rev-vdW-DF2 predicts that a VCr5(010) slab (#65) (18.0 Å film) has a work function φ of 4.99 eV. PBEsol gives a film with its surfaces parallel to the (100) planes of CaNiPN (about 7 Å thick (on the ordered crystal's own axes)) a work function φ of 3.31 eV. HSEsol gives a ThZn4(100) slab (#139) (4.2 Å film) a work function φ of 4.21 eV. r2SCAN gives a Ru3Ni(11-20) slab (#187) (5.3 Å film) (remark: doubtful) a work function φ of 4.43 eV. HSE06 predicts that a Sc3AsS2(10-10) slab (#164) (9.6 Å film) has a work function φ of 3.63 eV. PBEsol gives a MgYRh(001) slab (#62) (12.7 Å film) a work function φ of 3.21 eV. PBEsol predicts that a film with its surfaces parallel to the (001) planes of BaRhIn2 (about 8 Å thick, with Mg for the outermost In) has a work function φ of 3.30 eV. r²SCAN+SOC gives a Ta2V2C3(001) slab (#12) (14.9 Å film) a work function φ of 3.77 eV. PBEsol gives a C40 chromium disilicide(0001) slab (8.4 Å film) a work function φ of 4.29 eV. Experimentally, CrSi2 (P6222) has a work function of 3.7 eV. r2SCAN predicts that the (110) surface of TaCo2Ga (Fm-3m) (6.2 Å film) (remark: doubtful) has a work function φ of 4.55 eV. HSE06 gives a Co2PdNi(11-20) slab (#187) (7.7 Å film) a work function φ of 4.37 eV. BLYP predicts that a TiWB2(010) slab (#26) (13.4 Å film) has a work function φ of 4.20 eV. HISS gives a film with its surfaces parallel to the (110) planes of NbRhAl2 (about 8 Å thick (on the ordered crystal's own axes), with Cu for the outermost Al) a work function φ of 4.25 eV. r2SCAN predicts that a film with its surfaces parallel to the (110) planes of Fe4IrAl5 (about 8 Å thick) (remark: doubtful) has a work function φ of 4.43 eV. LDA predicts that a Ta3Si(110) slab (#82) (14.4 Å film) has a work function φ of 4.13 eV. r2SCAN predicts that the (10-10) surface of CoAuCuSn3 (P-3m1) (10.6 Å film) has a work function φ of 4.42 eV.